Simulation summary

Compound	Space group	System	expt.	Method	Remark	Result
Mg3MnO4	C2/m	-1.5% uniaxial strain along [001]	-	GGA-PBEsol	-	net spin moment 0.0 Bohr magnetons per atom
Ba₂ZrTiO₆	No. 123	-	-	RPBE	-	computed smallest direct gap 2.096 eV
ruthenium	-	(0001) in-plane biaxial strain of +2.25%	-	WC	-	electronic DOS in a window of about ±0.2 eV centered on the Fermi energy 0.811 states/eV per atom; mean Fermi velocity ⟨vF⟩ 6.592 10⁵ m/s
CuPbAlAs2	Pmmm	-	-	r²SCAN	-	E_form 0.2 eV atom⁻¹
Na₂BiSbO₆	No. 146	-	-	r²SCAN	-	mh* (harmonic average over directions) 4.350 m_0
Ti₃Mo₅N₈	No. 25	+3% [001] uniaxial strain	-	r²SCAN	-	distance from Ti to its farthest first-shell neighbor 2.228 Å; mean transverse normal strain -0.636 %
SnGeSeTe	No. 160	-	-	LDA (VWN)	-	computed energy gap 0.4 eV
MoReS₃Se	No. 187	(0001) in-plane biaxial strain of +1%	-	PBE+D3(BJ)	-	computed energy gap 0.0 eV
perovskite lutetium chromite	-	pressure: 6 GPa	LuCrO3 (Pnma) at ambient pressure: ordered moment = 2.51 μB (for Cr, 4.2 K)	GGA-PBEsol	not the ground state	max. atomic spin moment ms 2.282 Bohr magnetons
rhombohedral lanthanum aluminate	No. 167	+0.75% [11-20] uniaxial strain	-	GGA-PBE	-	me* 0.68 m_0
W₂Mo₂Se₃Te₅	No. 156	(0001) in-plane biaxial strain of -1.6%	-	rev-vdW-DF2	-	lattice parameter along the a axis 3.392 Å; lattice parameter c 27.58 Å; D_calc 8.668 g/cm3; average nearest-neighbor distance 2.649 Å; d_min(W–first shell) 2.716 Å; distance from W to its farthest first-shell neighbor 2.717 Å
NaMgHBr₂	No. 47	pressure: 1.5 GPa	-	HSE06@PBE	-	computed energy gap 4.9 eV
Nb₂Pt₂S₄Te₃Se	-	2D sheet	-	GGA-PBEsol	-	electronic DOS in a window of about ±0.2 eV centered on the Fermi energy 0.576 states/eV per atom
Janus SnSSe	-	pressure: 3 GPa	-	MACE-MPA-0+D3(BJ) (machine-learned potential)	-	V/N 22 Å³ per atom
AuAg9In2	Cmmm	at 3 GPa	-	r²SCAN	-	lattice parameter along the a axis 5.778 Å; lattice parameter b 17.52 Å; lattice parameter c 4.161 Å; D_calc 11.02 g/cm3; average nearest-neighbor distance 2.881 Å; d_min(In–first shell) 2.889 Å
Pb₂GeSn	No. 156	-	-	GGA-PBE	-	V/N 35 Å³ per atom